[rev-vdW-DF2] CH3CH2CH2C adsorbed on the Rh (111) facet: shortest bond from adsorbate C to surface Rh = 1.98 Å, longest C-C bond length within the adsorbate = 1.54 Å
[HSE06 at r²SCAN's lattice] diamond cubic Si (Fd-3m, cubic), Sb_Si-C_Si pair, charge -1, Cs but nearly C3v symmetry, local vibrational mode: the 2nd highest of 2: harmonic wavenumber (64-site cell, one k-point) = 729 cm-1
[PBE0-D3(BJ) on r²SCAN+rVV10 geometries] hydrogenated amorphous silicon carbonitride (SiCN:H) with 39% H (modelled as Si36N22C28H54), one HCl molecule, at one cell's lowest site, centred 2.7 Å from the nearest atom of the undisturbed glass, closest contact H to N 1.66 Å (remark: not checked against measurements; the glass is a bond-switching model; for the intact gas, which may also react with the glass): solution energy (from the free gas, negative if bound) = -0.62 eV
[CCSD(T)//PBE0-D3(BJ)] the gas-phase reaction AlH3 → AlH + H2 (remark: not checked against measurements): activation enthalpy at 298 K (one step) = 265.7 kJ/mol
[PBEsol] Rh_2 on θ-TaN(0001) terminated by 1 ML NH at the next N sites, lowest form found, unreacted with the surface (remark: the same calculation in r2SCAN+rVV10 missed its lab check; rests on an intact structure that is metastable against reacting with the surface; an idealized termination): binding energy per atom against isolated adatoms (positive if bound) = 0.31 eV, energy to detach one atom as an isolated adatom = 0.62 eV, energy per atom relative to the bulk metal = 3.70 eV, binding energy per atom against free atoms (positive if bound) = 2.98 eV
[r²SCAN] amorphous InGaZnO4 of low density (5.24 g/cm³), O atom (neighbours Ga at 1.85 Å (which has 4 O), Ga at 2.12 Å (4 O), In at 2.17 Å (6 O), In at 2.30 Å (6 O); 2.81 Å from the defect) at an O vacancy holding one H (charge -1; as H on metal; the missing O was bonded to 2 Ga and 1 Zn; nearest metals Zn at 1.5 Å, Ga at 1.7 Å, Ga at 2.1 Å, In at 3.3 Å and In at 3.8 Å) (remark: such values missed their lab check; a learned potential made the glass; metals trap two of the electrons, and in HSE06 such forms are almost never as stable as charge +1): quadrupole coupling C_Q of ¹⁷O = -2.02 MHz, field-gradient asymmetry η = 0.47
[r²SCAN+rVV10] bare Cu(111) surface, RuO4 adsorbed on a full inhibitor layer of pivalic acid (bound by tBuCOOH → C5H9O2* + ½ H2; 3.4 per nm²), 1.48 nm² cell (remark: the inhibitors move aside, over an unknown barrier): shortest distance from the molecule's O to the surface's Cu = 1.95 Å, height of the precursor's Ru above the undisturbed layer's top heavy atom = -2.4 Å, net Bader charge of the adsorbed molecule = -2.02 e
[DD-PBE0] hydrogen interstitial defect in amorphous In-Ga-Zn oxide of metal composition In:Ga:Zn = 3:1:2, 168-atom sample no. 6, Fermi level at the conduction band minimum, against ½H2 (remark: a learned potential made the glass; not checked against measurements; includes a lasting rearrangement of the glass): formation energy at the most stable site (charge -1, as a hydroxyl beside two trapped electrons) = 0.58 eV
[r²SCAN-D4//ωB97X-D3(BJ)] gas-phase dissociative ionization e⁻ + HfCp2(NH2)2 → HfCp(NH2)2⁺ + Cp + 2 e⁻ (remark: not checked against measurements): thermochemical threshold energy at 0 K = 9.34 eV
[CCSD(T)//ωB97X-D3(BJ)] gas-phase dissociative ionization e⁻ + SbH2(NMe2) → SbH(NMe2) + H⁺ + 2 e⁻ (remark: not checked against measurements): thermochemical threshold energy at 0 K = 16.26 eV
[r²SCAN+rVV10] amorphous SiOCN network in which 11% of the atoms are hydrogen (simulation cell Si40O40N18C10H14), one Kr atom, at one cell's lowest site, centred 2.87 Å from the nearest atom of the undisturbed glass, closest contact Kr to H 2.88 Å (remark: not checked against measurements; the glass is a bond-switching model): solution energy (from the free gas, negative if bound) = -0.35 eV, zero-point correction to the solution energy = 0.01 eV
[transition-state theory on optB88-vdW//r²SCAN+rVV10] clean TiN(100), reaction [C5H4N]* + Ru(PhEt)(Et-chd) → [C5H4N]Ru(PhEt)* + Et-chd (Ru(PhEt)(Et-chd) = (1-ethyl-1,4-cyclohexadiene)(ethylbenzene)ruthenium) at a full inhibitor layer of pyridine (bound by pyridine → C5H4N* + ½ H2; 4.5 per nm²), 1.78 nm² cell, gas at 10 Pa (remark: not checked against measurements; from a constrained structure, not a true saddle; its electronic state is in doubt; the final products' energy is unknown; with estimated vibrations): log10 of the net rate per site in s⁻¹, ignoring competing reactions (150 °C) = -65.5, log10 of the net rate per site in s⁻¹, ignoring competing reactions (250 °C) = -53.2, log10 of the net rate per site in s⁻¹, ignoring competing reactions (350 °C) = -44.9
[r²SCAN] Nb (Im-3m), jump of one host Nb atom into a neighboring Nb vacancy, 2.86 Å jump with fractional vector 0.5, 0.5, 0.5 (remark: not checked against measurements): energy barrier = 0.63 eV
[r²SCAN] In-Ga-Zn oxide (amorphous, 1:3:2 metal atomic ratio), O atom (bonded to 2 Ga and 1 Zn; 2.73 Å from the defect) at an O vacancy holding two H (charge 0; as two H on metals; the missing O was bonded to 2 Ga and 1 Zn; nearest metals Ga at 1.7 Å, Zn at 2.0 Å, Ga at 2.0 Å, Ga at 3.1 Å and In at 3.4 Å) (remark: not checked against measurements; a learned potential made the glass; with the core hole its sign may differ): initial-state O 1s binding-energy shift (relative to its element's mean in the defect-free film) = 0.10 eV, initial-state O 1s binding-energy shift (relative to the same atom without the defect) = -0.03 eV
[r²SCAN-D4//ωB97X-D3(BJ)] gas-phase ion-pair formation e⁻ + Rh(Me-amd)(C2H4) → Rh(Me-amd)⁻ + C2H4⁺ + e⁻, Me-amd: N,N'-dimethylacetamidinato (remark: not checked against measurements; a ground state's spin is unsure): thermochemical threshold energy at 0 K = 11.92 eV
[r²SCAN-D4//ωB97X-D3(BJ)] gas-phase dissociative ionization e⁻ + InH3(NCMe) → InH3 + MeCN⁺ + 2 e⁻, NCMe: acetonitrile (remark: not checked against measurements): thermochemical threshold energy at 0 K = 12.25 eV
[PBEsol ΔSCF on r²SCAN+rVV10 geometries] hydroxylated m-HfO2(001) slab with 7.6 bridge-bonded OH per nm² of surface, Cl atom (in Cl3Hf; bonded to Hf, and to Hf of the surface; accepting an H bond from O) of the adsorbed product of the step O-H* + HfCl4 → O-HfCl3* + HCl, coverage 0.95 per nm² (remark: its lab check passed, but had no case like this; the product may have lower forms): core-level Cl 2p3/2 binding energy (from the vacuum level of the adsorbate-free surface, calibrated to one measured line) = 204.17 eV
[HSE06 on r²SCAN+rVV10 geometries] a free-standing (110) film of 6 cation layers cut from tetragonal (P42/nmc) ZrO2, indexed on a 3.6 × 3.6 × 5.2 Å cell, with 1 H2O taken up on each face per 26 Å² cell (remark: not checked against measurements; it may have no barrier to the lower form; sensitive to the arrangement of H; only metastable; the k-mesh can miss a band edge): electron affinity (from the bulk band edge, face with the higher vacuum level) = 2.23 eV, electron affinity (from the bulk band edge, face with the lower vacuum level) = 2.14 eV
[PBE0-D3(BJ)//ωB97X-D3(BJ) (ωB97X-V for some structures)] the gas-phase oxidative addition Ru(C6H6) + H2O → RuH(C6H6)(OH) (remark: the same calculation in ωB97M-V missed its lab check on activation energies): activation enthalpy at 298 K (from separated reactants, triplet path) = 35.5 kJ/mol
[r²SCAN+rVV10] a 3-atom Sn cluster on bare β-Mo2N(001), lowest form found, unreacted with the surface (remark: this method missed its lab check; the slab's magnetism may be an artefact): binding energy per atom against isolated adatoms (positive if bound) = -0.17 eV, energy to detach one atom as an isolated adatom = 0.12 eV, binding energy per atom against free atoms (positive if bound) = 4.33 eV
[PBEsol] O interstitial solute at the (110) TB in MnP-type NiSi, one solute atom per 0.68 nm² (remark: not checked against measurements; the fracture surfaces are metastable): Rice-Wang change in the work of separation per solute atom (negative if embrittling) (solute at its most stable site on either fracture surface) = -2.15 eV
[PBE0-D3(BJ)//ωB97X-D3(BJ)] gaseous MoI, name: molybdenum monoiodide (remark: not checked against measurements; probably a little low, as the bonds to iodine come out too short): vertical electron affinity = 1.21 eV, anion vertical detachment energy = 1.47 eV
[rev-vdW-DF2] C2H4 adsorbate on RuAl(100), Al-terminated (remark: this method missed its lab check on binding energies): harmonic free energy of adsorption at 10 Pa (200 °C) = 0.25 eV, harmonic free energy of adsorption at 10 Pa (300 °C) = 0.50 eV, harmonic free energy of adsorption at 10 Pa (400 °C) = 0.74 eV
[r²SCAN-D4//PBE0-D3(BJ)] gas-phase reaction Mg(iBu)2 → Mg(iBu) + iBu (remark: not checked against measurements): bond dissociation enthalpy at 298 K = 218.9 kJ/mol
[LAK + Boltzmann transport with a constant mean free path] Lu7Te (Cmcm, orthorhombic), r2SCAN structure, axes a < b < c (remark: the same calculation in r2SCAN missed its lab check; a lower, magnetic state may exist; so anisotropic that a polycrystal's value can lie far from the mean): ordinary weak-field Hall coefficient at 295 K (negative if electron-like) (field along a) = -3.12 ×10⁻¹⁰ m³/C, ordinary weak-field Hall coefficient at 295 K (negative if electron-like) (field along b) = -1.57 ×10⁻¹⁰ m³/C, ordinary weak-field Hall coefficient at 295 K (negative if electron-like) (field along c) = -4.10 ×10⁻¹⁰ m³/C, ordinary weak-field Hall coefficient at 295 K (negative if electron-like) (averaged over directions) = -2.93 ×10⁻¹⁰ m³/C
[r²SCAN] amorphous In-Ga-Zn oxide (In:Ga:Zn = 1:2:1), O atom (bonded to 1 In and 3 Ga at 1.86 to 2.25 Å), defect-free, quenched sample 3 (remark: such values missed their lab check; a learned potential made the glass): quadrupole coupling C_Q of ¹⁷O = 4.51 MHz, field-gradient asymmetry η = 0.11
[optB88-vdW//r²SCAN+rVV10] bare Ru(0001), reaction Ru(EtCp)2 → C14H17Ru* + H* (by C-H scission; Ru(EtCp)2 = bis(ethylcyclopentadienyl)ruthenium) at a full inhibitor layer of pyridine (bound by pyridine → pyridine*; 2.5 per nm²), 1.57 nm² cell (remark: not checked against measurements; other bonds change too; the inhibitors move aside, over an unknown barrier): transition-state energy (relative to the separated reactants) = 0.36 eV, activation barrier (from the adsorbed state) = 1.43 eV, shift of the transition-state energy by the inhibitor (inhibited less uninhibited surface, each at its best site) = 2.04 eV, reaction energy (from the separated reactants to the adsorbed products) = -0.32 eV
[PBEsol] wurtzite GaN with Lu on 33.3% of the cation sites, (0001) film at 0% biaxial strain, one quasi-random Ga32Lu16N48 cell (remark: the same calculation in r2SCAN+rVV10 missed its lab check): optical permittivity perpendicular to c = 6.33, optical permittivity along c = 6.52
[r²SCAN + one-dimensional multiphonon theory with HSE06 coupling] alpha-quartz SiO2, V_O-As_Si pair, net spin 1 μB at charge 0 and 0 μB at charge -1 (remark: depends on where the coupling is taken; such values missed their lab check badly, and real capture can be far faster): direct multiphonon capture cross-section at 300 K (electron capture at charge 0) = 1.5e-14 cm²
[PBEsol ΔSCF on r²SCAN geometries] amorphous Al2O3 between W(110) electrodes with 6.2 more O per nm², W atom (bonded to 2 O at 2.02 to 2.20 Å and 7 W at 2.61 to 3.27 Å; in the electrode's outer plane) in a stack (remark: atoms' shifts narrowly missed their lab check; one small model of the interface; the stack has a lower, rebuilt form): core-level W 4f7/2 binding energy (from the Fermi level, calibrated to one measured line) = 31.50 eV, core-level W 4f binding-energy shift (relative to the mean line inside the electrode) = 0.34 eV, initial-state part of the W 4f shift (relative to the mean line inside the electrode) = 0.41 eV, final-state (screening) part of the W 4f shift (relative to the mean line inside the electrode) = -0.07 eV
[RPBE] Σ67 (337)[1-10] symmetric tilt grain boundary in rock-salt HfN (remark: not checked against measurements; may depend on the cell's size): grain boundary energy = 1.682 J/m²
[PBEsol ΔSCF on HSE06 geometries] m-HfO2(001) on a-SiO2, O atom (bonded to 1 H at 0.97 Å and 2 Si at 1.74 to 1.75 Å; bonded to the added H; 6.3 Å into the amorphous SiO2 from the interface) at interstitial H (charge +1; 6.7 Å into the amorphous SiO2 from the interface) in a stack (remark: atoms' shifts narrowly missed their lab check; one small model of the interface): core-level O 1s binding-energy shift (relative to the same atom without the defect) = 4.04 eV, initial-state part of the O 1s shift (relative to the same atom without the defect) = 3.78 eV, final-state (screening) part of the O 1s shift (relative to the same atom without the defect) = 0.26 eV